[PW91] PdNi(101̄0) (R3̄m, No. 166), 6.1 Å film: work function = 4.85 eV
[GGA-PBEsol] Li₃Al₂GaO₆(010) (C2/m, No. 12), 8.5 Å film: surface energy = 2.06 J/m²